DFT results

Calculations on Cr dissolved in Ni₃Si (trinickel silicide) (#221) (rich limits set by the pure elements or spontaneous vacancies, ignoring other compounds) with RPBE on r2SCAN geometries (remark: the same calculation in r2SCAN missed its lab check; this route is in doubt) yield an equilibrium activation energy for diffusion by the Ni vacancy mechanism, relative to its most stable site (Ni-rich limit) of 2.76 eV and a Q (V_Ni mechanism, equilibrium, Si-rich, from the most stable site) of 1.72 eV.